First-principles data

r2SCAN gives zinc at the arsenic position (Zn$_\text{As}$) (site 1 of 3) in orthorhombic Ba$_{2}$AuCu$_{3}$As$_{4}$ (space group No. 21) (substituted fraction x = 1/12) a substitution energy E$_{sub}$ of 0.58 eV. PET-MAD-S 1.6 (machine-learned potential) gives hexagonal InSn (space group No. 187) (remark: doubtful: it relaxed to a cell whose proportions differ from the given one's by over 8%) a ΔE$_{f}$ of 0.13 eV atom⁻¹. GW (G0W0@PBEsol) predicts that Ba2CdS3 (space group Pnma) has a calculated widest DOS gap near the Fermi level E$_{F}$ of 3.075 eV and a calculated occupied-unoccupied gap of 3.075 eV. PBEsol predicts that the (010) surface of MgCd2Se3 (space group Imm2) (12.8 Å film) has an ionization energy of 6.01 eV. PBEsol predicts that orthorhombic CuNi$_{3}$Al$_{6}$ (space group No. 38) has a DOS within ~0.4 eV of E$_{F}$ of 0.242 states/eV per atom and a highest zone-center phonon frequency of the computed cell of 382.1 1/cm. optB88-vdW predicts that the (1 1 1) surface of cubic Hf$_{6}$Zr$_{2}$N (space group No. 225) (thickness t = 10.3 Å) has a calculated bandgap energy of 0.00 eV. optB86b-vdW gives trigonal K$_{3}$ZrTa$_{2}$O$_{9}$ (space group No. 164) a DOS within ~0.4 eV of E$_{F}$ of 0.406 states/eV per atom. PET-MAD-S 1.6 (machine-learned potential) gives a neutral rhodium vacancy (V$_\text{Rh}$) in tetragonal BaRh$_{2}$Zn$_{2}$ (space group No. 139) (25-atom host supercell, chemical potentials taken from the elemental phases) a formation energy of 0.64 eV. r2SCAN predicts that a neutral scandium vacancy (V$_\text{Sc}$) in cubic ScIrRh$_{6}$ (space group No. 225) (supercell of 32 atoms) has a mean outward displacement of first-shell atoms from the defect site of -0.065 Å and a maximum atomic displacement in the host lattice of 0.065 Å. r2SCAN+rVV10 gives chlorine at the fluorine position (Cl$_\text{F}$) in monoclinic NiS$_{6}$F$_{2}$ (space group No. 12) (substituted fraction x = 1/8) a unit-cell parameter a of 7.810 Å, a unit-cell edge length b of 11.51 Å, a c of 4.049 Å, an avg. dopant–NN distance of 2.110 Å and an atomic volume change ΔΩ/Ω$_{0}$ of 2.949 %. HSE06 gives the (11$\bar{2}$0) surface of NiAs-type TiSe (thickness t = 8.4 Å) a calculated bandgap energy of 0.00 eV. r2SCAN gives a neutral Au vacancy (next to 1 Au, 1 In and 6 Sn) in PdAu3In3Sn3 (space group P3m1) (30-atom cell) a mean outward displacement of first-shell atoms from the defect site of -0.122 Å and a maximum atomic displacement in the host lattice of 0.183 Å. HISS+SOC predicts that a sheet of Cd2SnBr6 (space group C2/m) (1 layer) has a calculated lowest direct band-gap energy E$_{dir}$ of 4.116 eV. CHGNet 0.3.0 (machine-learned potential) gives monoclinic HfMnO$_{4}$ (space group No. 13) (remark: not the ground state) a polycrystalline shear modulus in the Voigt-Reuss-Hill approximation of 59.77 GPa, an E$_{Hill}$ of 158.0 GPa, a polycrystalline Poisson's ratio ν (Hill average) of 0.322, a v$_{L}$ (polycrystal) of 5.500 km s⁻¹, a transverse elastic wave velocity in the polycrystal of 2.820 km s⁻¹ and a θ$_{D}$ from the mean sound velocity of 423.4 K. PBEsol gives platinum at the nickel position (Pt$_\text{Ni}$) (next to 1 Co and 11 Ni) in tetragonal CoNi$_{8}$ (space group No. 139) (substituted fraction x = 1/24) a substitution energy E$_{sub}$ of -0.13 eV. r2SCAN gives tetragonal W$_{2}$RuB$_{2}$ (space group No. 127) a DOS within ~0.4 eV of E$_{F}$ of 0.548 states/eV per atom. r2SCAN gives the (1 0 0) surface of tetragonal LaRh$_{2}$SbAs (space group No. 129) (thickness t = 4.4 Å) a DOS within ~0.2 eV of E$_{F}$ of 0.486 states/eV per atom. r2SCAN gives a neutral tellurium vacancy (V$_\text{Te}$) (site 1 of 2) in monoclinic Mg$_{3}$Cd$_{3}$S$_{4}$Te$_{2}$ (space group No. 6) (48-atom host supercell, chemical potentials taken from the elemental phases) a formation energy of 2.27 eV. LDA predicts that indium at the germanium position (In$_\text{Ge}$) (next to 3 Ir and 6 Mg) in hexagonal MgIrGe (space group No. 189) (substituted fraction x = 1/9) (remark: doubtful: it includes the strain energy of another functional's geometry) has a substitution energy E$_{sub}$ of 1.16 eV. r2SCAN predicts that the (0 0 1) surface of monoclinic GdNbO$_{4}$ (space group No. 13) (thickness t = 10.6 Å) has a net magnetization of 1.17 μB per atom. r2SCAN gives Ge7Si (space group P21/m) a unit-cell parameter a of 9.501 Å, a unit-cell edge length b of 3.977 Å and a c of 9.504 Å. HSE06 predicts that the (1 0 0) surface of tetragonal Pt$_{2}$CuIn (space group No. 139) (thickness t = 8.1 Å) (remark: doubtful: it includes the strain energy of another functional's geometry) has an E$_{surf}$ of 1.61 J m-2. r2SCAN predicts that SrCuMnSe3 (space group Cmcm) has a DOS within ~0.4 eV of E$_{F}$ of 0.435 states/eV per atom, a spin polarisation in the vicinity of the Fermi level of 72.72 % and a maximum local spin moment of 4.242 μ_B. HSE06 gives the (10$\bar{1}$0) surface of trigonal RhCo (space group No. 164) (thickness t = 6.8 Å) (remark: doubtful: the cells may be in different spin or electronic states, so their differences needn't come from the stated change) a workfunction of 4.57 eV.